Formula & Symmetry & Case & Functional & Calculated band gap [eV] \\
\hline
tetragonal Ge5Si4Sn & I-4, tetragonal & -0.8% strain applied along the [001] axis & r²SCAN & 0.70 \\
Al2PAs & Cm & - & r2SCAN+D3(BJ) & 1.78 \\
tetragonal N11Si6Y3 & P4bm, tetragonal & (001)-plane biaxial strain: +3%, cell clamped out of plane & HSE06@PBE & 4.26 \\
orthorhombic Cu2HIO & Pnma, orthorhombic & - & B3LYP & 2.68 \\